Calculated properties

When V_O near the a-HfO2/a-In2O3 interface (3.0 Å deep in the a-HfO2 layer measured from interface 2, bonded to 3 Hf) is calculated with HSE06 (remark: one site in one model; shallow levels aren't counted; a lower structure may be missing), the stable charge across the gap of amorphous In2O3 is 2 e.
When wurtzite-type GaN with calcium substituted on 16.7% and hafnium on 16.7% of the cation sites (film orientation (0001), -2% biaxial strain, Ga32Ca8Hf8N48 simulation cell, one quasi-random structure) is calculated with r2SCAN+rVV10, the volume per cation site is 25.12 Å³, the c/a ratio is 1.643, the mean internal parameter u is 0.3770 and the mean in-plane stress (positive if tensile) is -5.4 GPa.
We ran rev-vdW-DF2 on the reaction Ni(dmap)* + O* → Ni(CH3N(CH3)CH2C(CH3)O)* + OH* on Ni(111) (dmap: 1-dimethylamino-2-propoxide) and found that its C-H distance in the transition state (breaking bond) is 1.53 Å, its H-O distance in the transition state (forming bond) is 1.10 Å, its magnitude of the transition state's imaginary frequency (rigid slab) is 768 cm-1, its net Bader charge on the adsorbate in the transition state is -0.58 e and its zero-point correction to the forward barrier is -0.18 eV.
When a Zn atom (with a share of the trapped electrons; neighbours O at 1.97, 2.02 and 2.07 Å; nearest metal Zn at 2.38 Å; 2.65 Å from the defect) at interstitial H (charge -1; as a hydroxyl; nearest metals Zn at 2.5 Å, Ga at 2.7 Å, Zn at 2.7 Å, In at 2.8 Å and Zn at 2.8 Å) in amorphous InGaZnO4 (a-InGaZnO4) is calculated with r2SCAN (remark: a learned potential made the glass; metals trap two of the electrons, and in HSE06 such forms are almost never as stable as charge +1; includes a lasting rearrangement of the glass), the gain of s electrons in the atom's sphere (relative to the same atom without the defect) is 0.09.